DFT results

| crystal | system | method | remark | enthalpy of mixing from the two-dimensional end members Sb2Se3 and Bi2Se3 of the same structure type [meV atom⁻¹] |
|---|---|---|---|---|
| Bi5SbSe9 | sheet | DFT (PBEsol) | doubtful: the cell and its end members may not have kept one structure | -0.476 |